Calculated properties

Formula & Case & Theory & H-Al distance at the transition state (a bond that the reaction forms) [Å] & Si-As distance at the transition state (a bond that the reaction forms) [Å] & Si-H distance at the transition state (a bond that the reaction breaks) [Å] & Lower bound on the transition state's imaginary frequency [cm-1] \\
\hline
(110) face of AlAs, otherwise bare & reaction SiH3* → SiH2* + H* (decomposition of an adsorbed fragment; the group's H moves to a surface Al atom that is two bonds from its site, and its Si atom bonds to a surface As atom that is three or more bonds from its site) at two bonded surface atoms (Al-SiH3 and As-H), 1.36 nm² cell & r²SCAN+rVV10 & 1.74 & 2.89 & 1.97 & 365 \\